First-principles data

According to HSE06 on r²SCAN+rVV10 geometries, vacancy-containing Hf0.5Zr0.5O2, antipolar o-phase (Pbca), 1.56% of O lattice sites unoccupied without compensation (epitaxially strained to the (111) plane of the polar phase at -2% biaxial strain, in its own lowest-energy orientation, single Hf16Zr16O63 SQS) (remark: not checked against measurements) has a HOMO energy relative to the polar Pca2_1 film, anion-aligned of -0.06 eV and a lowest unoccupied level relative to that of the polar Pca21 film, aligned at the anions of -0.01 eV.

At the HSE06 on r²SCAN+rVV10 geometries level, antipolar orthorhombic (Pbca) ZrO2 doped with 3.12 cat.% Zn, charge-compensated by oxygen vacancies on 1.56% of the O sites (epitaxially strained to the (111) plane of the polar phase at +2% biaxial strain, in its own lowest-energy orientation, single Zr31ZnO63 SQS) (remark: not checked against measurements) shows a HOMO energy relative to the polar Pca2_1 film, anion-aligned of -0.07 eV and a lowest unoccupied level relative to that of the polar Pca21 film, aligned at the anions of -0.08 eV.